Calculated properties

DFT (PBEsol) predicts that Zr4AuZn3 in P4/mmm has a N(E) within ~0.2 eV of EF of 0.635 states/eV per atom, a GH of 35.49 GPa, a Hill Young's modulus EH of 97.20 GPa, an elastic stiffness coefficient c11 of 145.2 GPa, an elastic stiffness coefficient c12 of 104.8 GPa and an elastic stiffness coefficient c13 of 118.5 GPa.